Calculated properties

- β-gallium oxide(100), t<sub>film</sub> = 6.1 Å: PBE0@PBE VBM depth below vacuum 8.8 eV
- θ-alumina(100), t<sub>film</sub> = 5.8 Å: rev-vdW-DF2 VBM depth below vacuum 7.1 eV
- tetragonal SrCaPBr(110) in P4/mmm, #123, t<sub>film</sub> = 6.1 Å: GGA-PBE VBM depth below vacuum 3.2 eV
- orthorhombic tin monosulfide(010) in Pnma, #62, t<sub>film</sub> = 4.0 Å: GGA-PBEsol VBM depth below vacuum 5.2 eV [experimental value: SnS (Pnma): ionisation energy = 4.71 eV (single crystal, 300 K, XPS)]
- trigonal yttrium lutetium oxide (YLuO<sub>3</sub>) in P3m1, #156, (11-20) facet, t<sub>film</sub> = 5.4 Å: revPBE VBM depth below vacuum 3.4 eV
- tetragonal AlB<sub>2</sub>N<sub>3</sub>(100) in I-4m2, #119, t<sub>film</sub> = 8.1 Å: LAK VBM depth below vacuum 5.6 eV
- Bi3SbS6, sheet: PBE0@PBE (remark: doubtful) VBM depth below vacuum 6.2 eV
- rhombohedral WSSe in R3m, #160, 2D sheet, 4-layer-thick film: MS2 (remark: doubtful) VBM depth below vacuum 5.8 eV
- trigonal gallium aluminum phosphide (Ga<sub>2</sub>AlP<sub>3</sub>) in P3m1, #156, (11-20) facet, t<sub>film</sub> = 3.8 Å: PW91 VBM depth below vacuum 5.8 eV
- rhombohedral gallium(II) sulfide in R3m, #160, 2D sheet, 4-layer-thick film: PBE0@PBE VBM depth below vacuum 6.5 eV [experimental value: GaS (P63/mmc): ionisation energy = 6.5 eV]
- CuPt-ordered Ga<sub>0.5</sub>Al<sub>0.5</sub>As(11-20), t<sub>film</sub> = 6.1 Å: r²SCAN VBM depth below vacuum 5.5 eV
- orthorhombic ordered GaP<sub>0.4</sub>As<sub>0.6</sub>(100) in Imm2, #44, t<sub>film</sub> = 3.9 Å: GGA-PBE VBM depth below vacuum 5.2 eV
- monoclinic tantalum rhenium sulfide (TaReS<sub>4</sub>) in Pm, #6, 2D sheet, 3-layer-thick film: optB86b-vdW (remark: doubtful) VBM depth below vacuum 5.4 eV
- rhombohedral ordered Ba<sub>0.5</sub>Sr<sub>0.5</sub>O(11-20) in R-3m, #166, t<sub>film</sub> = 3.8 Å: vdW-DF-cx VBM depth below vacuum 2.6 eV
- monoclinic ordered Mg<sub>0.8</sub>Zn<sub>0.2</sub>O(100) in C2/m, #12, t<sub>film</sub> = 12.9 Å: GGA-PBEsol VBM depth below vacuum 4.3 eV
- tetragonal yttrium oxychloride(100) in P4/nmm, #129, t<sub>film</sub> = 7.8 Å: PBE0@PBE VBM depth below vacuum 7.7 eV
- thallium(I) oxide, 2D sheet: r²SCAN+D3(BJ)-ATM VBM depth below vacuum 5.0 eV
- hexagonal La2O3 in P-3m1, (11-20) surface, 5.9 Å film: HSE06@PBE VBM depth below vacuum 4.8 eV
- BiSbSeTe2 in C2/m, sheet, 3 layers: LDA VBM depth below vacuum 5.1 eV
- MgZnO2 in Pmc21, (010) surface, 16.8 Å film: revPBE+D3(BJ) VBM depth below vacuum 5.0 eV
- monoclinic ordered CdS<sub>0.75</sub>Se<sub>0.25</sub>(010) in Cm, #8, t<sub>film</sub> = 8.5 Å: PBE0@PBE VBM depth below vacuum 7.0 eV
- tetragonal lead bromide(100) in P4<sub>2</sub>/mnm, #136, t<sub>film</sub> = 7.0 Å: HSE06@PBE (remark: doubtful: the step to a band edge, which was taken from another method's bands, may not hold here) VBM depth below vacuum 7.1 eV
- monoclinic WMoS<sub>2</sub>Se<sub>2</sub> in Cm, #8, 2D sheet, 5-layer-thick film: r²SCAN+D3(BJ) VBM depth below vacuum 5.2 eV
- GeSiO4 in P21, (001) surface, 14.0 Å film: GGA-PBEsol VBM depth below vacuum 8.1 eV